Computed values

Crystal; Symmetry; Case; Theory; Result; expt.
FeCrP2; P2_1/m, No. 11; -; DFT (r2SCAN); "largest local moment 1.88 μ_B; Js 0.00 T; magnitude of the spin polarisation of the Fermi-level density of states 0.0 %; lowest energy among non-FM spin configurations, referenced to FM -27 meV per magnetic atom"; -
Ni3Al2Si5; I4/mmm; no spin; DFT (r2SCAN); "mass density 4.67 g/cc; crystal binding energy relative to isolated atoms 4.71 eV per atom; DOS at EF 0.23 per eV per atom"; -
calcium carbonate; Pnma, No. 62; -; DFT-PBE; "mass density 2.58 g/cc; decomposition energy (negative if stable) 13 meV/atom; crystal binding energy relative to isolated atoms 6.09 eV per atom"; "density = 2.94 g/cm³ (aragonite, 298 K); CaCO3 (R-3c): cohesive energy = 2849.3 kJ/mol (298 K, standard enthalpy of atomisation)"
hafnium tungstate; P2/c, No. 13; -; r2SCANh; volume per atom 12.5 A^3/atom; -
AlPdLu; P-62m, No. 189; -; DFT (r2SCAN); "ratio of the DOS at EF to the average DOS on the fuller side 1.17; avg. density of states g(E) (fuller side) 0.49 per eV per atom"; -
La3BaCsSb2Se3; R3m, No. 160; -; hybrid DFT (HSE06); E_f -1.83 eV per atom; -
BiCaRb; Pnma, No. 62; -; r2SCAN+rVV10; volume per atom 39.1 A^3/atom; -
MnCuTl2Cl6; Pbam, No. 55; -; r2SCAN+rVV10; "mass density 5.27 g/cc; decomposition energy (negative if stable) -6 meV/atom; crystal binding energy relative to isolated atoms 3.28 eV per atom; DOS at EF 0.08 per eV per atom"; -
Nb5Gd2Ca3N10; R-3m, No. 166; -; DFT (r2SCAN); DOS at EF 0.388 per eV per atom; -
Cu2CsCl3; Cmcm, No. 63; -; DFT-PBE; "mass density 3.55 g/cc; decomposition energy (negative if stable) -4 meV/atom; crystal binding energy relative to isolated atoms 3.00 eV per atom"; -
SbB3O6; C2; -; r2SCAN+rVV10; net magnetization 0.00 μ_B/atom; -
AlNiSc; P-62m, No. 189; -; DFT (r2SCAN); K0 117 GPa; -
brownmillerite tetracalcium aluminoferrite; -; -; r2SCAN+U; "mass density 3.73 g/cc; decomposition energy (negative if stable) -1 meV/atom"; density = 3.77 g/cm³
HgPd2Sb2; P6_3/mmc, No. 194; -; r2SCAN+rVV10; calculated band-gap energy 0.00 eV; -
Au3SI; R3m, No. 160; -; rev-vdW-DF2; net magnetization 0.00 μ_B/atom; -
α-tellurium dioxide; -; -; diffusion Monte Carlo on cohesion (with LDA's fixed nodes, against r2SCAN); diffusion Monte Carlo correction to the cohesive energy -0.16 eV per atom; -